{"compound": "cubic Y2O3", "space_group": "No. 206", "system": "V_O–Si_Y pair, charge +2, spin 1/2, on the Y site with 6 O at a mean 2.28 Å, about C1 symmetry, nucleus: Y with 5 O at 2.19 to 2.41 Å, 4.08 Å from the atom with the most spin", "method": "DD-PBE0 on HSE06 geometries", "remark": "hardly checked against measurements for such a metal; the orbital term is left out, and may be large; the isotropic part lacks core polarization", "isotropic ⁸⁹Y hyperfine coupling a [MHz]": -78.2, "axial ⁸⁹Y hyperfine coupling b (A∥ = a + 2b) [MHz]": -5.23}